DFT results

UCdNAs in R-3m was studied in DFT (LDA), where its net magnetic moment equals 0.24 μB/atom.
Within DFT-r2SCAN, S5Te3Ti4 in #156 is found to have a density of states within about 0.4 eV of the Fermi level of 0.465 states/eV per atom.
Within DFT-r2SCAN, Au4Cs3K in #221 is found to have a hole mass (harmonic mean over directions) of 0.533 m_e.
CdMg6O7 in #166 (same cell size and shape as Mg6ZnO7) was studied in WC, where its calculated smallest direct gap equals 2.795 eV.
Sr2Cu3Ge in R-3m was studied in SevenNet-l3i5 (machine-learned potential), where its formation energy equals -0.13 eV/atom.
Within DFT-r2SCAN, Al6Hf2Zn3Zr in #12 is found to have a mean distance from Hf to its 12 nearest neighbours of 2.853 Å and a mean distance from Zr to its 12 nearest neighbours of 2.860 Å.
Within DFT-PBEsol, Cd5HgO6 in #12 is found to have a formation energy of -0.92 eV/atom.
MoRu4Y3 in #123 was studied in TM, where its formation energy equals -0.10 eV/atom.